DFT results

DFT-HSE06 predicts that CuBr [P63/mmc] has a calculated minimum direct band gap of 2.123 eV. Measurements on CuBr (zincblende, F-43m) find a band gap of 2.99 eV.
PW91 gives monoclinic ordered W0.5Mo0.5Si2 [C2/m] (+4.5% [001]/[010] shear strain) a near-Fermi-level density of states (DOS, window half-width ≈ 0.2 eV) of 0.082 states/eV per atom.
DFT-PBE predicts that Ba2SnTiO6 [P4/mmm] (+0.5% biaxial strain in the (110) plane) (remark: doubtful) has a hole eff. mass (directional harmonic avg.) of 1.299 m_e.
DFT-r2SCAN gives ThTi2O6 [C2/c] (-1% uniaxial strain along [010]) a calculated E_g of 3.65 eV.